* trigonal Pt3SeS5 (space group P3m1), neutral V(S) (site 3 of 5), 36-atom cell, from the pure elements: PBE+D3(BJ) defect formation enthalpy ΔHf 2.12 eV
* HfTi2Zr3N4 (space group Cm): DFT (PBEsol) DOS near EF (about ±0.4 eV) 0.564 states/eV per atom, energy of mixing ΔE_mix (reference states: Hf3Zr3N4 and Ti3Zr3N4, both in space group Cm) 14.08 meV atom⁻¹
* monoclinic TiGeSi (space group P2/c), (001)-oriented surface, 9.1 Å film: PET-OMat-S (machine-learned potential) specific surface energy 1.52 J/m2
* orthorhombic chromium tetraboride (space group Pnnm), (010)-oriented surface, 8.2 Å film: DFT (PBEsol) DOS near EF (about ±0.2 eV) 0.322 states/eV per atom
* tetragonal Sr2HfTiO6 (space group I4/m), (100)-oriented surface, 11.2 Å film: DFT (PBEsol) mean nearest-neighbour distance 2.046 angstrom, separation of the film's two opposite outermost atomic planes 10.41 angstrom, minimum distance between any two atoms 1.764 angstrom
* Ba2BiPbO6 (space group C2/m): DFT (PBE) volume 16.7 Å3/atom
* niobium diboride, slab cut parallel to the (11-20) plane, about 9 Å thick: LDA (VWN) calculated band gap 0.00 eV
* rhombohedral AgAl (space group R-3m), (11-20)-oriented surface, 13.3 Å film: DFT-LDA DOS near EF (about ±0.2 eV) 0.389 states/eV per atom
* trigonal ordered CdSe0.5Te0.5 (space group P3m1), (11-20)-oriented surface, 9.1 Å film: RPBE (remark: doubtful: it includes the strain energy of another functional's geometry) specific surface energy 0.09 J/m2
* cubic dipotassium hexabromoplatinate (space group Fm-3m), (111)-oriented surface, 11.5 Å film: HSE06@PBE E_vac − E_CBM 4.71 eV
* orthorhombic Co2Ni2AsP3 (space group Pmm2): PET-OMat-S (machine-learned potential) formation energy from the elements -0.40 eV atom⁻¹
* hexagonal FeRu3 (space group P63/mmc), (0001)-oriented surface, 4.2 Å film: RPBE (remark: doubtful) DOS near EF (about ±0.2 eV) 1.555 states/eV per atom
* rhombohedral CdHgSeTe (space group R3m), (11-20)-oriented surface, 4.6 Å film: PW91 VBM depth below vacuum 5.39 eV
* GaAlBi2 (space group P3m1), Si substituting for Ga, under +2% of biaxial strain in the (0001) plane, 11.1% Si: DFT (PBEsol) a-axis length 4.560 angstrom, lattice parameter c 7.276 angstrom, doped-site bond distance d_avg, averaged over the 4 nearest neighbours 2.745 angstrom, relative change in mean atomic volume -0.190 %
* sodium thallide, slab cut parallel to the (001) plane, about 8 Å thick: PBE+D3 E_vac − EF 3.00 eV
* monoclinic KAgSb2S4 (space group C2): r2SCAN meta-GGA frequency of the highest optical mode at Γ in the computed cell 335.7 1/cm
* ilmenite-type magnesium metagermanate (space group R-3), (11-20)-oriented surface, 9.9 Å film: DFT (PBEsol) VBM depth below vacuum 6.95 eV
* rutile-type cobaltous fluoride, neutral V(Co), 24-atom cell: DFT (PBEsol) average outward displacement of the defect's nearest neighbors 0.186 angstrom, maximum atomic displacement in the host lattice 0.243 angstrom
* ZrPt, slab cut parallel to the (001) plane, about 8 Å thick, with Al for the outermost Pt: DFT (PBEsol) E_vac − EF 4.25 eV
* tetragonal MgCd2Te3 (space group I-4m2): PBE+D3(BJ) calculated band gap 1.18 eV
* HfSiO4 (space group I41/amd), (110) surface, 9.4 Å film: DFT (PBE) VBM depth below vacuum 7.88 eV
* tetragonal yttrium nickel borocarbide (space group I4/mmm), neutral B(Ni), 30-atom cell: DFT (PBE) average outward displacement of the defect's nearest neighbors -0.157 angstrom, maximum atomic displacement in the host lattice 0.173 angstrom
* antifluorite dilithium selenide (space group Fm-3m), (111)-oriented surface, 10.3 Å film: DFT (PBEsol) calculated band gap 3.17 eV
* orthorhombic InGaAsSb (space group Pmm2), (100)-oriented surface, 15.3 Å film: DFT-LDA (remark: doubtful: it includes the strain energy of another functional's geometry) specific surface energy 0.55 J/m2
* Sc4SeS5, sheet: DFT-LDA calculated widest band gap in the vicinity of the Fermi level 1.185 eV, calculated highest occupied to lowest unoccupied eigenvalue gap 1.185 eV
* silver subfluoride (Ag2F) (space group P-3m1), neutral Ag vacancy, 27-atom cell: DFT (PBE) average outward displacement of the defect's nearest neighbors 0.066 angstrom, maximum atomic displacement in the host lattice 0.085 angstrom
* tetragonal zinc monoxide (space group P42/mnm), (100)-oriented surface, 11.1 Å film: DFT (PBEsol) E_vac − E_CBM 4.77 eV [expt.: ZnO (wurtzite, P63mc): electron affinity 4.35 eV]
* CaCdZnSb2 (space group P3m1), (11-20) surface, 9.1 Å film: DFT (PBEsol) VBM depth below vacuum 4.08 eV
* Pd2Si (space group P-62m), (10-10) surface, 11.2 Å film: DFT (PBEsol) E_vac − EF 4.84 eV [expt.: Pd2Si (P-62m): work function 5.1 eV]
* SiGeO4 (space group Pnc2), Ga substituting for Ge, 1 in 4: r2SCAN+rVV10 total spin magnetic moment of the cell 1 Bohr magnetons, largest single-site spin moment (m_max) 0.149 Bohr magnetons
* monoclinic Mg3Zn4CdS8 (space group Pm): DFT (PBE) (remark: doubtful: it includes the strain energy of another functional's geometry) energy of mixing ΔE_mix (reference states: Mg3Zn5S8 and Mg3Cd5S8, both in space group Pm) 5.372 meV atom⁻¹
* tetragonal KLaHf2O6 (space group I-42m), (100)-oriented surface, 5.7 Å film: DFT (PBEsol) VBM depth below vacuum 5.29 eV